DFT results

compound	space group	system	theory	remark	result	lab value
GeCu2O4	I-42m	-	r2SCAN	-	density of states within about 0.2 eV of the Fermi level 0.445 states/eV per atom	-
Zn5S2SeTe2	C2221, orthorhombic	-	Stillinger-Weber (force field)	-	shear modulus (Hill average) 30.68 GPa; Young's modulus (Hill average) 81.83 GPa; highest zone-centre vibration of the computed cell 432.6 cm⁻¹; energy relative to the Imm2 order 0.607 meV/atom	-
ordered CuS0.5Se0.5	P3m1, trigonal	-3% biaxial strain in the (100) plane, other dimensions held	PBEsol	-	mean distance to the nearest neighbour 2.252 Å; shortest distance from Cu to its first shell of neighbours 2.219 Å; longest distance from Cu to its first shell of neighbours 2.733 Å	-
SrSc2TiO6	R3, rhombohedral	-	rigid-ion Morse (force field)	-	volume 12.5 Å³ per atom	-
WTaGe2Si2	P4mm, tetragonal	-	r2SCAN	-	density 10.63 g/cm³; mean distance to the nearest neighbour 2.662 Å; lattice constant a 3.294 Å; lattice constant c 8.152 Å; mean distance from the Ta site to its 10 nearest neighbours 2.712 Å	-
gray antimony (Sb)	-	+2% biaxial strain in the (0001) plane	PBE	-	energy relative to the unstrained cell 6.925 meV/atom; mean in-plane stress, positive in tension 1.755 GPa	-
WSeTe	P63mc, hexagonal	-	r²SCAN+D3(BJ)-ATM	without LO-TO splitting	highest zone-center phonon 283 cm⁻¹	-
LiGaSSe	I212121, orthorhombic	-	PBEsol	-	hole mass (harmonic mean over directions) 0.483 m_e	-
platinum monosilicide (PtSi)	P213, cubic	-	PBEsol	-	density of states within about 0.2 eV of the Fermi level 0.228 states/eV per atom	-
rutile titania	P42/mnm, tetragonal	-	PET-MAD-S 1.6 (machine-learned potential)	without LO-TO splitting	highest zone-center phonon 783 cm⁻¹	highest zone-centre phonon 826 cm⁻¹ (rutile, single crystal, B2g mode)
Li4CTe6O	P-62m, hexagonal	-	rSCAN	doubtful	density of states within about 0.4 eV of the Fermi level 0.365 states/eV per atom	-
MgCdSe2	I-42d	-	GLLB-SC	-	theoretical band gap 3.13 eV	-
InBNP	P3m1, trigonal	-1.6% biaxial strain in the (0001) plane	PBEsol	-	volume 13.3 Å³ per atom	-
CaCo4O8	R-3m, rhombohedral	-	PBE	doubtful: the average over energy may be far from the value at the Fermi level itself, and can even change the other way	spin polarisation near the Fermi level -63.21 %	-
Mn6PtNiN2	P4/mmm, tetragonal	-	r²SCAN+rVV10	-	density of states within about 0.2 eV of the Fermi level 1.176 states/eV per atom	-
Ta4CN	P-3, trigonal	-	PBEsol	-	formation energy -0.86 eV per atom	-
wurtzite magnesium telluride	-	-	GW (G₀W₀@PBE)	-	theoretical band gap 3.56 eV	band gap 3.49 eV (β, wurtzite, direct)
InCrO3	R3c, rhombohedral	+1% biaxial strain in the (10-10) plane	MACE-MPA-0 (machine-learned potential)	-	energy relative to the unstrained cell 1.894 meV/atom; mean in-plane stress, positive in tension 2.615 GPa	-
YGa3	Pm-3m	-	PBEsol	-	Poisson's ratio (Hill average) 0.255; longitudinal speed of sound in a polycrystal 4.540 km/s; transverse speed of sound in a polycrystal 2.602 km/s; elastic Debye temperature 324.6 K	-
δ′-dititanium nitride	-	-	AM05	-	density of states within about 0.2 eV of the Fermi level 0.418 states/eV per atom	-
NbWSe4	Cmmm, orthorhombic	-	PBE	-	density of states within about 0.2 eV of the Fermi level 0.693 states/eV per atom	-
A15 trichromium silicide	-	+6.75% shear strain between [110] and [001]	r2SCAN	-	theoretical band gap 0.00 eV	unstrained Cr3Si (A15, Pm-3n): band gap 0 eV (metallic, no gap)
Cu4NH	P-43m	-	SevenNet-l3i5 (machine-learned potential)	without LO-TO splitting	highest zone-center phonon 1166 cm⁻¹	-
Hf2SnGeO8	Immm	at 5 GPa	MACE-MPA-0 (machine-learned potential)	-	volume 11.6 Å³ per atom	-